In5GaN2As4 (Cm)
functional: PET-OMAD-S (machine-learned potential)
volume per atom: 22.6 Å^3/atom

Sc3HfO6 (P2_1/m)
functional: DFT-r2SCAN
volume per atom: 11.0 Å^3/atom